First-principles data

| Formula | Symmetry | Case | Theory | Remark | Vacuum work function [eV] |
|---|---|---|---|---|---|
| V2MnFe | P4/mmm | (110) surface, 8.0 Å film | LDA | doubtful | 4.95 |
| Si2CGe | Cm | (010) surface, 8.6 Å film | PBE | - | 4.53 |